According to r²SCAN-D4//ωB97X-D3(BJ), the dissociative attachment of a free electron to TiF₂Cl (gas phase, products TiF₂⁻ and Cl) (remark: not checked against measurements) has a thermochemical threshold energy at 0 K of 4.09 eV.

At the CCSD(T)//ωB97X-D3(BJ) level, the gas-phase dissociative electron attachment e⁻ + SiCl(OH)2 → SiCl(OH) + OH⁻ (remark: not checked against measurements) shows a thermochemical threshold energy at 0 K of 1.65 eV.

According to r²SCAN-D4//ωB97X-D3(BJ), the gas-phase dissociative ionization e⁻ + NiPr → iPr + N⁺ + 2 e⁻ (parent molecule: isopropylnitrene) (remark: not checked against measurements) has a thermochemical threshold energy at 0 K of 17.81 eV.

According to CCSD(T)//ωB97X-D3(BJ), dissociative electron capture by gaseous RhH(PF₃) to give Rh(PF₃) + H⁻ (remark: not checked against measurements) has a thermochemical threshold energy at 0 K of 2.17 eV.

At the r²SCAN-D4//ωB97X-D3(BJ) level, the gas-phase dissociative ionization e⁻ + Ge(SH)2 → Ge(SH)⁺ + SH + 2 e⁻ (remark: not checked against measurements) shows a thermochemical threshold energy at 0 K of 10.73 eV.

At the B2GP-PLYP-D3(BJ)//ωB97X-D3(BJ) level, the gas-phase dissociative electron attachment e⁻ + ZrCpCl2 → ZrCpCl + Cl⁻ (remark: not checked against measurements) shows a thermochemical threshold energy at 0 K of 1.66 eV.

At the r²SCAN-D4//ωB97X-D3(BJ) level, the gas-phase dissociative electron attachment e⁻ + GeMe3(SiMe3) → GeMe2(SiMe3)⁻ + CH3 (remark: not checked against measurements) shows a thermochemical threshold energy at 0 K of 1.74 eV.

According to PBE0-D3(BJ)//ωB97X-D3(BJ), the gas-phase ion-pair formation e⁻ + HfCl3(NEtMe) → HfCl3⁻ + NEtMe⁺ (rearranged) + e⁻ (remark: not checked against measurements) has a thermochemical threshold energy at 0 K of 8.19 eV.

At the CCSD(T)//ωB97X-D3(BJ) level, the gas-phase dissociative electron attachment e⁻ + PH2(OMe) → PH2⁻ + OCH3 (remark: not checked against measurements) shows a thermochemical threshold energy at 0 K of 2.16 eV.

At the ωB97M-V//ωB97X-D3(BJ) level, the gas-phase dissociative electron attachment e⁻ + SnMe3(OSiH3) → SnMe2(OSiH3) + CH3⁻ (remark: not checked against measurements) shows a thermochemical threshold energy at 0 K of 2.91 eV.

At the PBE0-D3(BJ)//ωB97X-D3(BJ) level, the gas-phase dissociative ionization e⁻ + InMe2(SiCl3) → InMe(SiCl3) + CH3⁺ + 2 e⁻ (remark: not checked against measurements) shows a thermochemical threshold energy at 0 K of 12.56 eV.

According to r²SCAN-D4//ωB97X-D3(BJ), the gas-phase dissociative ionization e⁻ + TiF4(OMe2) → TiF3(OMe2)⁺ + F + 2 e⁻ (remark: not checked against measurements) has a thermochemical threshold energy at 0 K of 12.42 eV.

At the ωB97M-V//ωB97X-D3(BJ) level, the gas-phase dissociative ionization e⁻ + GeCl2(NEt2) → GeCl(NEt2)⁺ + Cl + 2 e⁻ (remark: not checked against measurements) shows a thermochemical threshold energy at 0 K of 10.06 eV.

At the ωB97M-V//ωB97X-D3(BJ) level, F⁺ fragment ion production via e⁻ + SiFBrI → SiBrI + F⁺ + 2e⁻ in the gas phase (remark: not checked against measurements) shows a thermochemical threshold energy at 0 K of 21.99 eV.

According to PBE0-D3(BJ)//ωB97X-D3(BJ), free-electron attachment to vapor-phase CH₂FCH=CH₂ with dissociation into CHFCHCH₂ and H⁻ (parent molecule: 3-fluoropropene) (remark: not checked against measurements) has a thermochemical threshold energy at 0 K of 2.75 eV.

At the ωB97M-V//ωB97X-D3(BJ) level, the gas-phase dissociative ionization e⁻ + Ru(CO)3(py) → Ru(CO)3⁺ + pyridine + 2 e⁻ (py: pyridine) (remark: not checked against measurements; far from the other functionals) shows a thermochemical threshold energy at 0 K of 8.69 eV.

At the CCSD(T)//ωB97X-D3(BJ) level, the gas-phase dissociative ionization e⁻ + GaCl(NMe2) → GaCl + NMe2⁺ + 2 e⁻ (remark: not checked against measurements; a ground state's spin is unsure; the ion is taken intact, though it has a lower isomer) shows a thermochemical threshold energy at 0 K of 9.84 eV.

According to ωB97M-V//ωB97X-D3(BJ), the gas-phase dissociative ionization e⁻ + InMe(OMe)2 → In(OMe)2 + CH3⁺ + 2 e⁻ (remark: not checked against measurements) has a thermochemical threshold energy at 0 K of 12.39 eV.

According to r²SCAN-D4//ωB97X-D3(BJ), the gas-phase dissociative ionization e⁻ + Zr(MeCp)2Me → Zr(MeCp)Me⁺ + MeCp + 2 e⁻ (remark: not checked against measurements) has a thermochemical threshold energy at 0 K of 10.06 eV.

At the PBE0-D3(BJ)//ωB97X-D3(BJ) level, the gas-phase dissociative ionization e⁻ + YCl2(OMe) → YCl2⁺ + OCH3 + 2 e⁻ (remark: not checked against measurements) shows a thermochemical threshold energy at 0 K of 11.42 eV.

According to PBE0-D3(BJ)//ωB97X-D3(BJ), the ionizing electron–Al(SH)₃ collision producing Al(SH)₂ + SH⁺ + 2e in the gas phase (remark: not checked against measurements) has a thermochemical threshold energy at 0 K of 14.20 eV.

According to B2GP-PLYP-D3(BJ)//ωB97X-D3(BJ), the dissociative attachment of a free electron to MnCl₂ (gas phase, products MnCl⁻ and Cl) (remark: not checked against measurements) has a thermochemical threshold energy at 0 K of 3.11 eV.

According to B2GP-PLYP-D3(BJ)//ωB97X-D3(BJ), the gas-phase ion-pair formation e⁻ + AsH2(vinyl) → AsH2⁻ + C2H3⁺ + e⁻ (remark: not checked against measurements) has a thermochemical threshold energy at 0 K of 10.47 eV.

At the ωB97M-V//ωB97X-D3(BJ) level, the gas-phase reaction e + AsBr → Br⁺ + As + 2e (remark: not checked against measurements) shows a thermochemical threshold energy at 0 K of 14.28 eV.

At the PBE0-D3(BJ)//ωB97X-D3(BJ) level, the MgF⁻ + OH channel of dissociative attachment to MgF(OH) in the gas phase (remark: not checked against measurements) shows a thermochemical threshold energy at 0 K of 3.06 eV.

At the B2GP-PLYP-D3(BJ)//ωB97X-D3(BJ) level, the dissociative attachment of a free electron to WHF₂ (gas phase, products WF₂⁻ and H) (remark: not checked against measurements; a ground state's spin is unsure) shows a thermochemical threshold energy at 0 K of 1.47 eV.

At the ωB97M-V//ωB97X-D3(BJ) level, loss of neutral PF₃ on electron ionization of gas-phase Ir(PF₃) to leave Ir⁺ and 2 free electrons (remark: not checked against measurements; a ground state's spin is unsure) shows a thermochemical threshold energy at 0 K of 11.27 eV.

At the B2GP-PLYP-D3(BJ)//ωB97X-D3(BJ) level, the dissociative attachment of a free electron to GeFBr (gas phase, products GeBr⁻ and F) (remark: not checked against measurements) shows a thermochemical threshold energy at 0 K of 4.03 eV.

At the CCSD(T)//ωB97X-D3(BJ) level, the gas-phase dissociative ionization e⁻ + WCl(OH) → WCl⁺ + OH + 2 e⁻ (remark: not checked against measurements; a ground state's spin is unsure) shows a thermochemical threshold energy at 0 K of 13.02 eV.

According to ωB97M-V//ωB97X-D3(BJ), the gas-phase ion-pair formation e⁻ + WCl5(NH2) → WCl4(NH2)⁺ + Cl⁻ + e⁻ (remark: not checked against measurements) has a thermochemical threshold energy at 0 K of 6.64 eV.

At the ωB97M-V//ωB97X-D3(BJ) level, the gas-phase ion-pair formation e⁻ + HfEtCl → HfCl⁺ + C2H5⁻ + e⁻ (remark: not checked against measurements; the spin-orbit correction may lower a closed shell slightly too much; spin-contaminated) shows a thermochemical threshold energy at 0 K of 10.13 eV.

According to B2GP-PLYP-D3(BJ)//ωB97X-D3(BJ), the gas-phase dissociative electron attachment e⁻ + BMe2(OMe) → BMe(OMe)⁻ + CH3 (remark: not checked against measurements) has a thermochemical threshold energy at 0 K of 4.19 eV.